{"compound": "C11H9N5S", "space_group": "P-1", "method": "r²SCAN+rVV10", "mean Bader charge (C) [e]": 0.30, "mean Bader charge (H) [e]": 0.14, "mean Bader charge (N) [e]": -0.92, "mean Bader charge (S) [e]": 0.03}